We ran r2SCAN meta-GGA on Ru8Cu (space group I4/mmm) and found that its mass per unit volume is 12.01 g/cc, its mean nearest-neighbor separation is 2.622 angstrom, its lattice parameter along the a axis is 8.013 angstrom, its length of lattice vector c is 3.755 angstrom and its mean distance between the ruthenium site and the 12 closest atoms is 2.663 angstrom.